Q: What does r²SCAN ΔSCF on r²SCAN+rVV10 geometries give for a surface Al atom (bonded to 3 O, and to Cl of the adsorbate; 0.3 Å above the adsorbate-free surface's top heavy atom) beside reacted GeCl4 (split into Cl3Ge (on Al and O) and Cl (on Al)) on pristine (0001) facet of α-phase Al₂O₃ (adsorbed at a surface density of 0.73 × 10¹⁴ per cm²) (remark: its lab check passed, but had no case like this; other products may be lower)?
A: The core-level Al 2p3/2 binding-energy shift (relative to the substrate's own line) is 0.19 eV, the initial-state part of the Al 2p3/2 shift (relative to the substrate's own line) is -0.11 eV and the final-state (screening) part of the Al 2p3/2 shift (relative to the substrate's own line) is 0.30 eV.

Task: estimate the RPBE ΔSCF on r²SCAN+rVV10 geometries result for an Al atom (bonded to 3 C, and to 2 Ni and Al of the surface) of intact adsorbed AlMe3 on bare NiAl (110) substrate (adsorbed at a surface density of 1.08 × 10¹⁴ per cm²) (remark: not checked against measurements).
Answer: core-level Al 2p3/2 binding-energy shift (relative to Al bonded to 3 C in gaseous AlMe3, after adding the adsorbate-free surface's work function) -2.25 eV

Task: estimate the r²SCAN ΔSCF on r²SCAN+rVV10 geometries result for a surface Al atom (bonded to 3 N, and to N of the adsorbate; level with the adsorbate-free surface's top heavy atom; one of 2 alike) beside intact adsorbed SiH(NMe2)3 on bare AlN(10-10) (coverage 1.08 per nm²) (remark: its lab check passed, but had no case like this; at best metastable, as a reacted form is lower).
Answer: core-level Al 2p3/2 binding-energy shift (relative to the substrate's own line) 0.43 eV, initial-state part of the Al 2p3/2 shift (relative to the substrate's own line) 0.36 eV and final-state (screening) part of the Al 2p3/2 shift (relative to the substrate's own line) 0.07 eV

Q: What does RPBE ΔSCF on r²SCAN+rVV10 geometries give for an Al atom (bonded to O and 2 C, and to 2 Ru of the surface) of intact adsorbed AlMe2(OiPr) on bare RuAl (110) substrate (adsorbed at a surface density of 1.00 × 10¹⁴ per cm²) (remark: its lab check passed, but had no case like this; at best metastable, as a reacted form is lower)?
A: The core-level Al 2p3/2 binding-energy shift (relative to the substrate's own line) is 1.04 eV.